Formula & Space group & Case & Theory & Remark & Result \\
\hline
PbSnO$_{2}$ & Pmm2 & two-dimensional crystal, 2 layers thick & rVV10 & - & cleavage energy E$_{cl}$ 0.5 J m⁻² \\
Al2AsSb & P1 & Se substituting for As (site 3 of 3), 1 in 6 & DFT (PBE) & doubtful & total spin magnetic moment of the cell 0.102 μ_B; highest spin magnetic moment among all atomic sites 0.009 μ_B \\
MoSSe & P$\bar{6}$m2 & point defect Fe$_\text{Mo}$ (next to 6 Se), sublattice concentration 1/8 & rev-vdW-DF2 & - & a 3.227 Å; unit-cell parameter c 12.63 Å; mean distance between the dopant and its 6 nearest neighbours 2.453 Å; relative change in volume per atom -0.699 % \\
Nb$_{3}$S$_{4}$ & P6$_{3}$/m & point defect V$_\text{S}^{0}$ (6-fold site), S-rich environment, 28 atoms per supercell & MACE-MPA-0 (machine-learned potential) & - & defect formation energy 3.1 eV \\